DFT results

formula, space group, functional, calculated energy band gap [eV]
Be3O4Sr, #190, HSE06, 5.7